Calculated properties

HSE06 hybrid DFT gives Si incorporated on the B sublattice next to C incorporated on the N sublattice in cubic boron nitride (charge +1, spin 1/2, about C3v symmetry, nucleus: B with 4 N at 1.56 Å, 2.83 Å from the atom with the most spin, mean of 3 alike) (remark: probably depends on the cell's size) a C_Q(¹¹B) of 0.04 MHz, an integrated spin magnetization in the atom's Voronoi volume of -0.003 electrons, a net s-electron spin within the atom's projector augmented-wave sphere of -0.001 electrons and a l = 1 component of the spin population in the atom's PAW sphere of -0.003 electrons.